Computed values

diamond cubic Si (Fd3̄m, cubic), Re on a lattice site (Re_Si), net spin 2 μB at charge +1 and 1 μB at charge 0 | DD-r²SCAN | (+1/0) donor level above the valence band: 0.04 eV | (+1/0) donor level below the conduction band: 1.10 eV; vs experiment: Si (Fd-3m): defect level below the conduction band = 0.35 eV (single crystal, for Re, donor, DLTS)
the gas-phase dissociative electron attachment e⁻ + Bi(SiH3)2 → Bi(SiH3) + SiH3⁻ | CCSD(T)//ωB97X-D3(BJ) (remark: not checked against measurements) | minimum energy thermochemically required for the reaction at 0 K: 0.50 eV
isolated neutral O–Ge diatomic system, lowest electronic state found, relative to the separate atoms | scalar-relativistic CCSD(T) (remark: not checked against measurements) | energy relative to the separated atoms at R = 1 Å: 31.08 eV | energy relative to the separated atoms at R = 1.1 Å: 13.97 eV | energy relative to the separated atoms at R = 1.2 Å: 3.869 eV | energy relative to the separated atoms at R = 1.3 Å: -1.857 eV | energy relative to the separated atoms at R = 1.4 Å: -4.905 eV
dissociative electron attachment to gas-phase Si(O)H yielding H⁻ and SiO | CCSD(T)//ωB97X-D3(BJ) (remark: not checked against measurements) | minimum energy thermochemically required for the reaction at 0 K: 0.16 eV
(110) surface of molybdenum with one adatom, reaction Mo(CO)5* → Mo(CO)5(g) at the added Mo atom (originally bonded to 4 Mo), 1.75 nm² cell | RPBE//r²SCAN+rVV10 (remark: not checked against measurements; a ligand lies nearer to the terrace than to the adatom; a state may be metastable) | E_des of the etch product: 3.89 eV
gaseous Mo(C4H6), name: (butadiene)molybdenum | PBE0-D3(BJ)//ωB97X-D3(BJ) (remark: the singlet is spin-contaminated, so the true gap is probably about twice this; a ground state's spin is unsure) | triplet-to-singlet electronic energy change: 0.32 eV
a-Si₃N₄ surface bearing 4.3 NH₂ groups and 4.3 NH groups per nm², reaction N-H* + Hf(NMe2)4 → N-Hf(NMe2)3* + HNMe2 (Hf(NMe2)4 = tetrakis(dimethylamido)hafnium) at a full inhibitor layer of pivalic acid (bound by tBuCOOH + NH2* → C5H9O2* + NH3; 3.4 per nm²), less one molecule per cell,, 1.16 nm² cell | r²SCAN+rVV10 (remark: one patch of a glass that a learned potential made; the slab has a lower form) | smaller reactive H-N separation at the transition state: 1.04 Å | longer active H-N distance in the transition state: 2.01 Å | TS Hf–N distance (reacting, shortest of 3): 2.27 Å | largest of 3 reacting Hf–N interatomic distances at the saddle point: 4.06 Å
amorphous SiO2 with 4.1 OH per nm², bis(ethylcyclopentadienyl)ruthenium adsorbed on a full inhibitor layer of 2,2,6,6-tetramethyl-3,5-heptanedione (enol) (bound by Hthd + OH* → C11H19O2* + H2O; 1.4 per nm²), less one molecule per cell,, 1.45 nm² cell, gas at 10 Pa | transition-state theory on ωB97M-V//r²SCAN+rVV10 (remark: not checked against measurements; one patch of a glass that a learned potential made; the slab has a lower form; with estimated vibrations) | log10 of the equilibrium fractional coverage by the intact molecule at 250 °C, ignoring reactions: -4.5
monoclinic Hf₀.₂₅Zr₀.₇₅O₂, space group P21/c, doped with barium (6.25% of cation sites) and containing 3.12% compensating oxygen vacancies, stress-free, one quasi-random Zr23Hf7Ba2O62 cell | GGA-PBEsol (remark: not checked against measurements) | shortest pseudocubic lattice parameter: 5.105 Å | bpc (apc ≤ bpc ≤ cpc): 5.266 Å | longest pseudocubic lattice parameter: 5.295 Å
amorphous In-Ga-Zn oxide (In:Ga:Zn = 1:3:6), Ga atom (bonded to 4 O; 3.28 Å from the defect) at an O vacancy holding one H (charge -1; as H on metal; the missing O was bonded to 1 Ga and 2 Zn; nearest metals Ga at 1.5 Å, Zn at 1.7 Å, Zn at 1.8 Å, Zn at 2.7 Å and Ga at 3.3 Å) | r²SCAN (remark: such values missed their lab check; a learned potential made the glass; metals trap two of the electrons, and in HSE06 such forms are almost never as stable as charge +1) | ⁷¹Ga QCC (C_Q): 26.2 MHz | EFG asymmetry parameter η: 0.30
gas-phase protolysis Ir(MeCp)(cod) + HI → Ir(cod)I + MeCpH, MeCpH: 1-methylcyclopentadiene, cod: 1,5-cyclooctadiene | transition-state theory with Eckart tunneling on ωB97M-V//ωB97X-D3(BJ) (remark: this method missed its lab check on rates) | log10 of the bimolecular rate constant in cm³/(molecule·s) at 100 °C (high-pressure limit): -23.7 | log10 of the bimolecular rate constant in cm³/(molecule·s) at 200 °C (high-pressure limit): -21.7 | log10 of the bimolecular rate constant in cm³/(molecule·s) at 300 °C (high-pressure limit): -20.4 | log10 of the bimolecular rate constant in cm³/(molecule·s) at 400 °C (high-pressure limit): -19.4
the gas-phase dissociation nPrSH → CH3CH2CH2S + H, parent molecule: 1-propanethiol | r²SCAN-D4//ωB97X-D3(BJ) (remark: not checked against measurements) | bond dissociation energy at 0 K: 3.55 eV
amorphous In-Ga oxide (In:Ga = 2:1), O atom (bonded to 2 In and 1 Ga; 2.65 Å from the defect) at an O vacancy holding one H (charge +1; as H on metal; the missing O was bonded to 3 In and 1 Ga; nearest metals In at 2.1 Å, Ga at 2.1 Å, In at 2.4 Å, In at 2.6 Å and In at 3.3 Å) | r²SCAN (remark: such values missed their lab check; a learned potential made the glass) | ¹⁷O quadrupole coupling C_Q (eQV_zz/h): 3.58 MHz | EFG asymmetry parameter η: 0.41
one Nb adatom on free-standing monolayer 1H-MoS₂ with a 21.8° pentagon/heptagon tilt grain boundary (Mo-Mo bonded) | RPBE on r²SCAN+rVV10 geometries (remark: the same calculation in r2SCAN+rVV10 missed its lab check) | depth of the deepest binding site below the free-atom energy (positive if bound): 5.82 eV | energy at the top of the pass-through barrier, relative to the atom far from the sheet: -4.58 eV | energy at the global minimum site vs. adatom on the pristine sheet: -3.66 eV | energy of the penetration transition state referenced to the adatom on the pristine sheet: -2.42 eV
amorphous indium gallium zinc oxide (In:Ga:Zn = 1:1:4 in atomic ratio) with interstitial hydrogen, mean over sites | DD-PBE0 (remark: a learned potential made the glass; not checked against measurements; only 11 of 24 sites gave a value; in r2SCAN it would probably ionise first at some sites; a larger cell would probably lower r2SCAN's barrier at most sites) | lowest elementary-step barrier for H leaving a metal to become a hydroxyl, charge -1: 1.20 eV
amorphous InGaZnO4 (cooled at 3 K/ps), Zn atom (bonded to 5 O and 1 H; to 5 O without the defect; 1.75 Å from the defect) at an O vacancy holding two H (charge 0; as two H on metals; the missing O was bonded to 1 In, 1 Ga and 1 Zn; nearest metals Zn at 2.1 Å, In at 2.1 Å, Zn at 2.7 Å, Ga at 3.0 Å and Ga at 3.1 Å) | HSE06 on r²SCAN geometries (remark: such values missed their lab check; a learned potential made the glass) | C_Q(⁶⁷Zn): -17.4 MHz